{"compound": "Ag2 Sr1 Zn4", "space_group": "#139", "method": "r2SCAN", "first-neighbor distance r(Zn–Zn) [Å]": 2.54, "first-neighbor distance r(Ag–Ag) [Å]": 2.72, "nearest-neighbour bond length d(Sr–Zn) [Å]": 3.05}